First-principles data

Mo₃Al₈ in C2/m, point defect Au_Mo (11-fold site), 16.7% Au by DFT-LDA -> DOS near EF (about ±0.4 eV) 0.330 states/eV per atom
Zn₇Se₆Te in Imm2, neutral point defect V_Se (site 3 of 3), 28-atom cell by DFT (PBEsol) -> avg. 1NN radial relaxation around the defect (+ outward, − inward) -0.202 Å, maximum displacement of a host atom from its unrelaxed position 0.740 Å
PtPdSi₂ in P2₁/m, (010) slab, 7.1 Å film by r²SCAN+rVV10 -> DOS near EF (about ±0.2 eV) 0.337 states/eV per atom
HfTiV2N4 in R3m, (11-20) surface, 6.0 Å film by DFT (r2SCAN) -> mean nearest-neighbour (NN) spacing 1.967 Å, geometric slab thickness excluding atomic radii 4.766 Å, minimum interatomic distance 1.882 Å